DFT results

## CaNb2O4 (space group Pbcm), at 600 K
r2SCAN results
cubic-to-harmonic force ratio in percent at classical thermal displacements: 15
4ph percentage of the scattering rate of heat-carrying modes: 6
wave-like tunneling share of κ$_{L}$ in percent: 4

## ZrMg$_{2}$O$_{4}$ (space group C2/m, monoclinic), at T = 600 K
r2SCAN results
cubic-to-harmonic force ratio in percent at classical thermal displacements: 21
4ph percentage of the scattering rate of heat-carrying modes: 18
wave-like tunneling share of κ$_{L}$ in percent: 10

## CuYTe$_{2}$ (space group P3m1, trigonal), at T = 300 K
r2SCAN+rVV10 results
cubic-to-harmonic force ratio in percent at classical thermal displacements: 22
4ph percentage of the scattering rate of heat-carrying modes: 11
wave-like tunneling share of κ$_{L}$ in percent: 2

## double perovskite Ti$_{2}$MnCaO$_{6}$ (space group P4$_{2}$mc, tetragonal), at T = 300 K
r2SCAN+U results
cubic-to-harmonic force ratio in percent at classical thermal displacements: 14
4ph percentage of the scattering rate of heat-carrying modes: 8
wave-like tunneling share of κ$_{L}$ in percent: 34

## CrMnZnS$_{4}$ (space group Imma, orthorhombic), at T = 600 K
r2SCAN results
cubic-to-harmonic force ratio in percent at classical thermal displacements: 26
4ph percentage of the scattering rate of heat-carrying modes: 10
wave-like tunneling share of κ$_{L}$ in percent: 8

## Mg$_{3}$SeS$_{2}$ (space group Cc, monoclinic), at T = 300 K
r2SCAN results
cubic-to-harmonic force ratio in percent at classical thermal displacements: 21
4ph percentage of the scattering rate of heat-carrying modes: 8

## 2H-carborundum (space group P6$_{3}$mc, hexagonal), at T = 300 K
r2SCAN results
cubic-to-harmonic force ratio in percent at classical thermal displacements: 11
4ph percentage of the scattering rate of heat-carrying modes: 1
wave-like tunneling share of κ$_{L}$ in percent: 0.00

## CuLa$_{2}$P$_{2}$O (space group C2/m, monoclinic), at T = 600 K
r2SCAN results
cubic-to-harmonic force ratio in percent at classical thermal displacements: 25
4ph percentage of the scattering rate of heat-carrying modes: 8
wave-like tunneling share of κ$_{L}$ in percent: 9